[PBE] monoclinic Ir₇PtGe₇Si (Cm) (remark: doubtful: it includes the strain energy of another functional's geometry): ΔEf = -0.31 eV atom⁻¹